Computed values

rSCAN run on MgAl2, (0001) film, about 7 Å thick ({111} on the underlying cubic axes), with Tl for the outermost Al finished: work function = 3.72 eV
LDA run on monoclinic ordered Zr₀.₅Ti₀.₅SeTe (Pm), free-standing 2D crystal, 2-layer (remark: doubtful) finished: work function = 5.25 eV
r²SCAN run on Ti, (0001) film, about 9 Å thick, with Ag for the outermost Ti finished: work function = 3.79 eV
PBEsol run on (0001)-oriented trigonal MnFe₂ surface (P3̄m1), 9.7 Å slab (remark: doubtful) finished: work function = 4.09 eV
PBEsol run on InSb, (110) film, about 9 Å thick, with N for the outermost Sb finished: work function = 4.75 eV
BLYP run on ScGe₂SbSe₅, cadmium-for-antimony substitution in a sheet, 1/4 substitution (remark: doubtful) finished: work function = 6.17 eV
AM05 run on Fe₂Ni₃, (001) thin film, parent-cubic {110} orientation, thickness of about 13 Å, with replacement of the outermost nickel by cobalt finished: work function = 3.93 eV
PBEsol run on (1 1 0)-oriented orthorhombic ordered NiGe₀.₅Si₀.₅ surface (Pmm2), 9.1 Å slab finished: work function = 4.61 eV
LDA run on Ag (Fm-3m), (111) surface, 7.2 Å film finished: work function = 4.86 eV; vs measured: work function = 4.5 eV (single crystal, (111) face, 298 K, UPS secondary electron cutoff)
PBE run on Pt2Ga3 (P-3m1), (0001) surface, 5.3 Å film finished: work function = 4.58 eV
PBEsol run on Ti5NbN6 (C2/m), (100) surface, 12.7 Å film finished: work function = 3.13 eV
LDA run on HfC, (110) thin film, ~10 Å thick finished: work function = 3.83 eV